First-principles data

## HfO<sub>2</sub> (Pbcn, SG 60) with lanthanum at 6.25% of cation sites, charge neutrality being kept by oxygen vacancies at 1.56% of oxygen sites, in-plane lattice fixed to the polar phase's (001) plane at -1% biaxial strain, most stable orientation of this phase, one Hf<sub>30</sub>La<sub>2</sub>O<sub>63</sub> special quasirandom structure
HSE06 on r²SCAN+rVV10 geometries results
remark: not checked against measurements
energy relative to the polar Pca21 film: 5.6 meV per formula unit

## orthorhombic antipolar HfO<sub>2</sub> (space group No. 61, Pbca) containing gadolinium on 6.25% of its cation sites and charge-balancing oxygen vacancies on 1.56% of its O sites, in-plane lattice fixed to the polar phase's (001) plane at -3% biaxial strain, most stable orientation of this phase, one Hf<sub>30</sub>Gd<sub>2</sub>O<sub>63</sub> special quasirandom structure
HSE06 on r²SCAN+rVV10 geometries results
remark: not checked against measurements
energy relative to the polar Pca21 film: -89.1 meV per formula unit

## tetragonal (P42/nmc) ZrO2 with Lu on 6.25% of the cation sites and compensating vacancies on 1.56% of the O sites, clamped to the polar phase's (001) plane at -2% biaxial strain, in its own lowest orientation, one quasi-random Zr30Lu2O63 cell
r²SCAN+rVV10 results
remark: this method missed its lab check
energy relative to the polar Pca21 film: -9.8 meV per formula unit

## polar orthorhombic (Pca21) HfO2 with Y on 6.25% of the cation sites and Ta on 6.25% of the cation sites, clamped to the polar phase's (001) plane at -2% biaxial strain, in its own lowest orientation, one quasi-random Hf28Y2Ta2O64 cell
r2SCAN results
remark: not checked against measurements
energy relative to the polar Pca21 film: -22.2 meV per formula unit